Computed values

Task: estimate the RPBE on rescaled r2SCAN geometries result for an isolated 0.84 nm thick (001) slab of orthorhombic NiSi (Pnma, No. 62) (12 atomic planes, Si termination top and bottom, bulk-truncated d$_{12}$(Si–Ni) = 0.59 Å, 300 K, I ∥ [100]) (remark: not checked against measurements; run without spin, though it may be magnetic).
Answer: (σ/τ)/(σ/τ)_bulk at equal constant τ 0.365